Calculated properties

the CaCu2P2Sr (11-20) surface in P-3m1 (6.0 Å thick film) was studied in HISS (remark: doubtful: this k-mesh is coarse for a metal), where its EA equals 3.0 eV.
Within PBEsol, the HgS2Sn (11-20) surface in P-3m1 (5.4 Å thick film) is found to have an EA of 4.6 eV.
Within HSE06, the Pb5S6Sn (010) surface in C2/m (12.5 Å thick film) is found to have an EA of 3.0 eV.
Within SCAN+rVV10, the KN3 (11-20) surface in R-3m (6.2 Å thick film) is found to have an EA of 0.7 eV.
the CuGeNO (010) surface in Pmc21 (20.2 Å thick film) was studied in PBEsol, where its EA equals 5.1 eV.
The (11-20) surface of YScCS in R3m (7.1 Å film) was studied in r2SCAN+D3(BJ)-ATM, where its EA equals 2.6 eV.
The (110) surface of InGaSb2 in Pmc21 (11.6 Å film) was studied in r2SCAN, where its EA equals 3.9 eV.
the Ag2O4SiZn (100) surface in I-4 (4.9 Å thick film) was studied in MS0, where its EA equals 3.6 eV.